Computed values

Cd$_{5}$Zn$_{2}$S$_{6}$Se (space group R3m) was studied in PET-OMat-S+D3(BJ) (machine-learned potential), where its average volume per atom equals 24.0 Å^3/atom. Within optPBE-vdW, CsCdInCl$_{6}$ (space group P312) is found to have an average volume per atom of 34.0 Å^3/atom.